amorphous SiO2 surface with an OH density of 4.1 nm⁻², reaction O-H* + Mo(PhEt)2 → O-Mo(PhEt)(PhEt·H)* (Mo(PhEt)2 = bis(ethylbenzene)molybdenum) at a full inhibitor layer of (dimethylamino)trimethylsilane (bound by SiMe3(NMe2) + H* → SiC3H9* + C2H7N; 2.8 per nm²), less one molecule per cell,, supercell area 1.45 nm², p_gas = 10 Pa / transition-state theory on r²SCAN+rVV10 (remark: not checked against measurements; a spectator ligand has slipped on or left its metal; from a constrained structure, not a true saddle; one patch of a glass that a learned potential made; the slab has a lower form; with estimated vibrations) / log₁₀ of the net reaction rate per surface site (s⁻¹) at 150 °C, side reactions ignored -22.3 / log₁₀ of the net reaction rate per surface site (s⁻¹) at 250 °C, side reactions ignored -18.4 / log₁₀ of the net reaction rate per surface site (s⁻¹) at 350 °C, side reactions ignored -16.1